Calculated properties

- Bi1 In1 Sc6 [P4/mmm]: r2SCAN meta-GGA real part of the dielectric function at 633 nm 0.72, ε2 at 633 nm 15
- C1 Mn1 Pd1 Sc2 [P4/mmm]: r2SCAN meta-GGA real part of the dielectric function at 633 nm 0.51, ε2 at 633 nm 9.7
- Al5 Ir1 La1 Ni1 [Imm2]: r2SCAN meta-GGA real part of the dielectric function at 633 nm -1.0, ε2 at 633 nm 18
- ErOs2Si2 [I4/mmm]: r2SCAN meta-GGA real part of the dielectric function at 633 nm -0.32, ε2 at 633 nm 7.6
- Co3 Sc2 Sn1 [P6_3/mmc]: r2SCAN meta-GGA real part of the dielectric function at 633 nm -2.8, ε2 at 633 nm 23
- Ir5 Ru1 V2 [Pbam]: r2SCAN meta-GGA real part of the dielectric function at 633 nm 0.51, ε2 at 633 nm 43
- GeIrTe4 [C2/m]: r2SCAN+rVV10 real part of the dielectric function at 633 nm 0.90, ε2 at 633 nm 24
- Al5 Cu1 W2 [P4/mmm]: r2SCAN meta-GGA real part of the dielectric function at 633 nm 20, ε2 at 633 nm 19